second transition state in the aqueous oxidation of the Ge-Ge bond of Ge(OH)3-GeH3 (a cluster model of germanium) by H2O2 with F⁻, 3 further explicit waters, etchant at 1 mol/L, its parts already together, multistep oxidation; at this point: Ge-O forms, Ge-Ge breaks, O-O breaks and 2 H transfers / B3LYP-D4/C-PCM / Ge-Ge distance (bond to the leaving group) 2.602 Å / magnitude of the imaginary frequency 505 cm-1
the first intermediate in the aqueous cleavage of the Ge-Ge bond of Ge(GeH3)(OH)2-GeH3 (a cluster model of germanium) by HF2⁻, 4 further explicit waters, etchant at 1 mol/L, associative path; at this point: adduct / B3LYP-D4/C-PCM / Ge-Ge distance (bond to the leaving group) 2.441 Å / Ge-F distance (new bond) 2.078 Å / angle between the new bond and the bond to the leaving group 87 degrees